{"formula": "Ta2VPN", "sg": "Cmcm", "xc": "r²SCAN", "largest site-resolved magnetic moment [μB]": 0.80, "saturation magnetisation μ_0M_s [T]": 0.00, "absolute spin polarisation at the Fermi level [%]": 0.0, "energy of the lowest non-ferromagnetic order relative to the ferromagnetic state [meV per magnetic atom]": -19}